formula	space group	theory	remark	formation energy [eV/atom]
CaKP	P4/nmm	r²SCAN	-	-0.96
Al2CdZn2	I4/mmm	r2SCAN+SOC	-	0.12
CoPSe	Pmn21	MACE-MPA-0 (machine-learned potential)	-	-0.43
Zr2PdAu	P4/mmm	MS-PBEl	-	-0.63
NiPdSn	I4/mmm	r2SCAN+rVV10	-	-0.26
PtSb2Sr	Cmmm	r²SCAN	-	-0.83
AgCsK2O2	I4/mmm	PBEsol+D3	doubtful: it includes the strain energy of another functional's geometry	-1.10
SeTe5Ti3	R3	r2SCAN+SOC	doubtful: it includes the strain energy of another functional's geometry	-0.90
As2BaIrRu	I-4m2	r²SCAN	-	-0.82
Au2HgSSe3Si	Cm	WC	doubtful: it includes the strain energy of another functional's geometry	-0.13
CoFe2Rh6Zr3	C2/m	r²SCAN	not the ground state; doubtful	-0.58
CuF6LiSr	P312	LDA	-	-2.98